gaseous Mo(iPrCp), name: (isopropylcyclopentadienyl)molybdenum by binary-encounter-Bethe (BEB) theory on Hartree-Fock orbitals with an ωB97M-V threshold (remark: not checked against measurements; Hartree-Fock's electronic state may differ from DFT's) -> total EI cross section (50 eV) 23.1 Å², total EI cross section (70 eV) 24.1 Å², total EI cross section (100 eV) 23.3 Å², total EI cross section (200 eV) 18.3 Å², total EI cross section (500 eV) 10.7 Å², total EI cross section (1000 eV) 6.46 Å²
the gas-phase reaction [SnF4]2 → 2 SnF4 by PBE0-D3(BJ) -> ΔH_diss at 298 K 64.3 kJ/mol, entropy of reaction at 298 K and 1 bar 153 J/(mol K)